DFT (LDA) gives ScBSb2 [Pmma] a mean atomic volume of 20.8 Å³ per atom.